{"compound": "Sc₄CoPt₃", "space_group": "Pmmm, no. 47", "method": "DFT (r2SCAN)", "formation enthalpy [eV per atom]": -1.08}
{"compound": "SrGa₄S₇", "space_group": "Pmn2₁, no. 31", "method": "DFT (r2SCAN)", "formation enthalpy [eV per atom]": -1.10}
{"compound": "Ba₄Ir₃Ag", "space_group": "Pm, no. 6", "method": "DFT (r2SCAN)", "formation enthalpy [eV per atom]": -0.21}
{"compound": "Rb₄AuHCl₂", "space_group": "P2/m, no. 10", "method": "r2SCAN+rVV10", "formation enthalpy [eV per atom]": -1.22}